DFT results

At the HSE level, a neutral missing Cs atom (v_Cs) in cesium copper zirconium selenide (CsCuZrSe3) (Cmcm, No. 63) (vs. pure elements, 36 atoms/cell) (remark: doubtful: it includes the strain energy of another functional's geometry) shows an energy of formation of 2.82 eV.